Simulation summary

Task: estimate the r2SCAN+D3(BJ) result for an As-on-Bi substitution (As_Bi) in LaAu₉Bi₂ (space group C2/m, #12) (1 in 6).
Answer: density of states within about 0.4 eV of the Fermi level 0.388 states/eV per atom